gas-phase protolysis Ru(C2H5)Cp(CO)2 + CH3CH2OH → Ru(CH3CH2O)Cp(CO)2 + C2H6 | transition-state theory with Eckart tunneling on ωB97M-V//ωB97X-D3(BJ) (remark: this method missed its lab check on rates) | log10 of the reaction efficiency k/k_coll at 100 °C in the high-pressure limit: -34.8 | log10 of the reaction efficiency k/k_coll at 200 °C in the high-pressure limit: -28.8 | log10 of the reaction efficiency k/k_coll at 300 °C in the high-pressure limit: -24.8 | log10 of the reaction efficiency k/k_coll at 400 °C in the high-pressure limit: -22.0
gas-phase reaction Ru(NH2)Cl3 + NH3 → Ru(NH2)2Cl2 + HCl | transition-state theory with Eckart tunneling on ωB97M-V//ωB97X-D3(BJ) (remark: this method missed its lab check on rates; the pair may be trapped as a complex) | log10 of the reaction efficiency k/k_coll at 100 °C in the high-pressure limit: -5.7 | log10 of the reaction efficiency k/k_coll at 200 °C in the high-pressure limit: -5.5 | log10 of the reaction efficiency k/k_coll at 300 °C in the high-pressure limit: -5.3 | log10 of the reaction efficiency k/k_coll at 400 °C in the high-pressure limit: -5.2
gas-phase reaction Pt(CH3)2(CO)2 + CH3CH2OH → Pt(CH3CH2O)(CH3)(CO)2 + CH4 | transition-state theory with Eckart tunneling on ωB97M-V//ωB97X-D3(BJ) (remark: this method missed its lab check on rates) | log10 of the reaction efficiency k/k_coll at 100 °C in the high-pressure limit: -28.3 | log10 of the reaction efficiency k/k_coll at 200 °C in the high-pressure limit: -23.8 | log10 of the reaction efficiency k/k_coll at 300 °C in the high-pressure limit: -20.7 | log10 of the reaction efficiency k/k_coll at 400 °C in the high-pressure limit: -18.5
gas-phase reaction HfCpCl3 + cyclo[CH2SiH2CH2SiH2] → Hf(CH2SiH2CH2SiH2(cyclo[CHCHCHCHCH]))Cl3, second reactant: a molecular model of a carbosilane ring of two Si; surface modeled: a low-k organosilicate | transition-state theory with Eckart tunneling on ωB97M-V//ωB97X-D3(BJ) (remark: not checked against measurements; another of the model's groups binds in the highest saddle, which may lie too low) | log10 of the reaction efficiency k/k_coll at 100 °C in the high-pressure limit: -35.8 | log10 of the reaction efficiency k/k_coll at 200 °C in the high-pressure limit: -29.7 | log10 of the reaction efficiency k/k_coll at 300 °C in the high-pressure limit: -25.7 | log10 of the reaction efficiency k/k_coll at 400 °C in the high-pressure limit: -22.8
the gas-phase protolysis Ta(CH3)2Cl2F + HF → Ta(CH3)Cl2F2 + CH4 | transition-state theory with Eckart tunneling on ωB97M-V//ωB97X-D3(BJ) (remark: this method missed its lab check on rates) | log10 of the reaction efficiency k/k_coll at 100 °C in the high-pressure limit: -6.3 | log10 of the reaction efficiency k/k_coll at 200 °C in the high-pressure limit: -5.9 | log10 of the reaction efficiency k/k_coll at 300 °C in the high-pressure limit: -5.6 | log10 of the reaction efficiency k/k_coll at 400 °C in the high-pressure limit: -5.4
gas-phase reaction Hf(CH3O)(MeCp)2(CH3) + cyclo[NHSiH2NHSiH2] → Hf(NHSiH2NHSiH2(cyclo[C(CH3)CHCHCHCH]))(CH3O)(MeCp)(CH3), second reactant: a molecular model of a silazane ring of two Si; surface modeled: silicon nitride | transition-state theory with Eckart tunneling on ωB97M-V//ωB97X-D3(BJ) (remark: not checked against measurements; another of the model's groups binds in the highest saddle, which may lie too low; a structure keeps a stray imaginary mode; part of the path wasn't followed, so the barrier may be higher) | log10 of the reaction efficiency k/k_coll at 100 °C in the high-pressure limit: -19.8 | log10 of the reaction efficiency k/k_coll at 200 °C in the high-pressure limit: -17.1 | log10 of the reaction efficiency k/k_coll at 300 °C in the high-pressure limit: -15.3 | log10 of the reaction efficiency k/k_coll at 400 °C in the high-pressure limit: -14.1
GeH(CH2CH3)3 + Zn(C2H5)2 → Ge(CH2CH3)4 + ZnH(C2H5) (gas-phase ligand exchange) | transition-state theory with Eckart tunneling on ωB97M-V//ωB97X-D3(BJ) (remark: not checked against measurements) | log10 of the reaction efficiency k/k_coll at 100 °C in the high-pressure limit: -26.3 | log10 of the reaction efficiency k/k_coll at 200 °C in the high-pressure limit: -22.2 | log10 of the reaction efficiency k/k_coll at 300 °C in the high-pressure limit: -19.5 | log10 of the reaction efficiency k/k_coll at 400 °C in the high-pressure limit: -17.6
TiH2F2 + SiH4 → TiH3F + SiH3F (gas-phase ligand exchange) | transition-state theory with Eckart tunneling on ωB97M-V//ωB97X-D3(BJ) (remark: not checked against measurements) | log10 of the reaction efficiency k/k_coll at 100 °C in the high-pressure limit: -15.7 | log10 of the reaction efficiency k/k_coll at 200 °C in the high-pressure limit: -13.1 | log10 of the reaction efficiency k/k_coll at 300 °C in the high-pressure limit: -11.4 | log10 of the reaction efficiency k/k_coll at 400 °C in the high-pressure limit: -10.2
SnCl4 + SiH(CH3)3 → SnHCl3 + SiCl(CH3)3 (gas-phase ligand exchange) | transition-state theory with Eckart tunneling on ωB97M-V//ωB97X-D3(BJ) (remark: not checked against measurements) | log10 of the reaction efficiency k/k_coll at 100 °C in the high-pressure limit: -20.5 | log10 of the reaction efficiency k/k_coll at 200 °C in the high-pressure limit: -17.2 | log10 of the reaction efficiency k/k_coll at 300 °C in the high-pressure limit: -15.1 | log10 of the reaction efficiency k/k_coll at 400 °C in the high-pressure limit: -13.6
gas-phase Cu(Me-amd) + O -> Cu(CH3NC(CH2)NCH3) + OH, Me-amd: N,N'-dimethylacetamidinate | transition-state theory with Eckart tunneling on ωB97M-V//ωB97X-D3(BJ) (remark: not checked against measurements; in ωB97M-V at 300 °C it's limited by collisions, so only an upper bound; overstated, as the saddle lies below the reactants; the pair may be trapped as a complex) | log10 of the reaction efficiency k/k_coll at 100 °C in the high-pressure limit: 0.0 | log10 of the reaction efficiency k/k_coll at 200 °C in the high-pressure limit: 0.0 | log10 of the reaction efficiency k/k_coll at 300 °C in the high-pressure limit: 0.0 | log10 of the reaction efficiency k/k_coll at 400 °C in the high-pressure limit: 0.0
SiH(OCH3)3 + AlH3 → SiH2(OCH3)2 + AlH2(CH3O) (gas-phase ligand exchange) | transition-state theory with Eckart tunneling on ωB97M-V//ωB97X-D3(BJ) (remark: not checked against measurements; overstated, as the saddle lies below the reactants) | log10 of the reaction efficiency k/k_coll at 100 °C in the high-pressure limit: -0.4 | log10 of the reaction efficiency k/k_coll at 200 °C in the high-pressure limit: -1.2 | log10 of the reaction efficiency k/k_coll at 300 °C in the high-pressure limit: -1.8 | log10 of the reaction efficiency k/k_coll at 400 °C in the high-pressure limit: -2.3
the gas-phase protolysis Ti(CH3)Cl3 + CH3CH(CH3)OH → Ti(CH3CH(CH3)O)Cl3 + CH4 | transition-state theory with Eckart tunneling on ωB97M-V//ωB97X-D3(BJ) (remark: this method missed its lab check on rates) | log10 of the reaction efficiency k/k_coll at 100 °C in the high-pressure limit: -11.1 | log10 of the reaction efficiency k/k_coll at 200 °C in the high-pressure limit: -10.2 | log10 of the reaction efficiency k/k_coll at 300 °C in the high-pressure limit: -9.6 | log10 of the reaction efficiency k/k_coll at 400 °C in the high-pressure limit: -9.2
gas-phase reaction WOCl2I2 + HI → WOClI3 + HCl | transition-state theory with Eckart tunneling on ωB97M-V//ωB97X-D3(BJ) (remark: this method missed its lab check on rates) | log10 of the reaction efficiency k/k_coll at 100 °C in the high-pressure limit: -11.9 | log10 of the reaction efficiency k/k_coll at 200 °C in the high-pressure limit: -10.2 | log10 of the reaction efficiency k/k_coll at 300 °C in the high-pressure limit: -9.2 | log10 of the reaction efficiency k/k_coll at 400 °C in the high-pressure limit: -8.4
the gas-phase silylation MoBr4 + Si2Cl6 → Mo(SiCl3)Br3 + SiBrCl3 | transition-state theory with Eckart tunneling on ωB97M-V//ωB97X-D3(BJ) (remark: not checked against measurements) | log10 of the reaction efficiency k/k_coll at 100 °C in the high-pressure limit: -31.1 | log10 of the reaction efficiency k/k_coll at 200 °C in the high-pressure limit: -25.8 | log10 of the reaction efficiency k/k_coll at 300 °C in the high-pressure limit: -22.3 | log10 of the reaction efficiency k/k_coll at 400 °C in the high-pressure limit: -19.8
gas-phase reaction MoO2(OH)Br + H2O → MoO2(OH)2 + HBr | transition-state theory with Eckart tunneling on ωB97M-V//ωB97X-D3(BJ) (remark: this method missed its lab check on rates) | log10 of the reaction efficiency k/k_coll at 100 °C in the high-pressure limit: -11.0 | log10 of the reaction efficiency k/k_coll at 200 °C in the high-pressure limit: -9.7 | log10 of the reaction efficiency k/k_coll at 300 °C in the high-pressure limit: -8.8 | log10 of the reaction efficiency k/k_coll at 400 °C in the high-pressure limit: -8.1
gas-phase reaction IrCl3 + H2O2 → Ir(OOH)Cl2 + HCl | transition-state theory with Eckart tunneling on ωB97M-V//ωB97X-D3(BJ) (remark: this method missed its lab check on rates; overstated, as the saddle lies below the reactants; strong spin-orbit coupling is left out) | log10 of the reaction efficiency k/k_coll at 100 °C in the high-pressure limit: -2.1 | log10 of the reaction efficiency k/k_coll at 200 °C in the high-pressure limit: -2.6 | log10 of the reaction efficiency k/k_coll at 300 °C in the high-pressure limit: -2.9 | log10 of the reaction efficiency k/k_coll at 400 °C in the high-pressure limit: -3.2